At the HSE06 level, Sr3Bi2 (R-3) shows a calculated VBM–CBM gap of 0.00 eV. At the HSE06 level, RaIrCl6 (#15) shows a calculated VBM–CBM gap of 1.32 eV. According to HSE06, K3Mn2Br2F5 (#139) has a calculated VBM–CBM gap of 5.22 eV. At the HSE06 level, K3Pr2AcS6 (#12) (remark: 4f levels left out) shows a calculated VBM–CBM gap of 3.34 eV. According to HSE06, BaSi4O9 (P321) has a calculated VBM–CBM gap of 6.45 eV. According to HSE06, PbFe2Cl8 (#12) has a calculated VBM–CBM gap of 3.29 eV. At the HSE06 level, rock-salt yttrium antimonide shows a calculated VBM–CBM gap of 0.00 eV. According to r²SCAN+rVV10, ordered KHg0.5Zn0.5As (#187) has a calculated VBM–CBM gap of 0.00 eV. According to r²SCAN, Ac2MgRhO6 (P21/c) has a calculated VBM–CBM gap of 0.00 eV. According to r²SCAN, GdNi4RhH7 (#216) has a calculated VBM–CBM gap of 0.00 eV. According to HSE06, CoRhIr2 (#12) has a calculated VBM–CBM gap of 0.00 eV. At the HSE06 level, K4ZrO4 (#2) shows a calculated VBM–CBM gap of 4.42 eV. According to HSE06, UH12C8O6 (#2) has a calculated VBM–CBM gap of 4.46 eV. According to r²SCAN+rVV10, RbCmPo2 (#166) has a calculated VBM–CBM gap of 1.50 eV. According to HSE06, C6H18Cl2N6Pt (#14) has a calculated VBM–CBM gap of 4.28 eV. At the HSE06 level, Ga(OH)3 (#148) shows a calculated VBM–CBM gap of 6.14 eV.